Calculations on MoRe3O12 in Pmmm with r²SCAN yield a crystallographic density Dx of 6.553 g/cm^3, a mean NN distance of 1.874 Å, an a-axis length of 3.768 Å, a lattice parameter b of 5.335 Å, a c of 10.67 Å and a Re-site bond length averaged over the 6 nearest neighbours of 1.880 Å.

Calculations on Ga4Ba3Ge2 in C2/m (biaxial ε∥ = -0.75%, (001) plane) with MACE-MPA-0 (machine-learned potential) yield an atomic volume of 27.9 A^3/atom.